| Formula | Space group | System | Method | Remark | Result |
|---|---|---|---|---|---|
| Sr₂LaSnO | #123 | - | PBEsol+U | - | density of states within about 0.2 eV of the Fermi level 0.484 states/eV per atom |
| LuNiP₂ | #129 | - | HSE06 | - | density of states within about 0.2 eV of the Fermi level 0.393 states/eV per atom |
| Pb₃GeO | #221 | - | AM05 | doubtful | density of states within about 0.2 eV of the Fermi level 0.283 states/eV per atom |
| SiC | #115 | (001) in-plane biaxial strain of +1%, no out-of-plane cell relaxation | N12 | - | density of states within about 0.2 eV of the Fermi level 0.215 states/eV per atom; energy relative to the unstrained cell 2.505 meV/atom; mean in-plane stress, positive in tension 4.011 GPa |